Task: estimate the r²SCAN result for interstitial O in amorphous InGaZnO4 of low density (5.53 g/cm³) (charge 0, as a peroxide ion, with O bonded to Ga at 1.94 Å, In at 2.19 Å, and O bonded to Ga at 2.02 Å, In at 2.14 Å) (remark: a learned potential made the glass).
Answer: distance between the two bonded oxygen atoms 1.451 Å, highest harmonic frequency from a partial Hessian of the defect atoms only 945 cm⁻¹ and average net Bader charge on that O -0.70 e